DFT results

Mg4RuRhIrAu (P2/m) by HSE06 (remark: doubtful: it includes the strain energy of another functional's geometry) => E_mix (ref. Mg4Rh2IrAu and Mg4Ru2IrAu, both R-3m) 0.717 meV per atom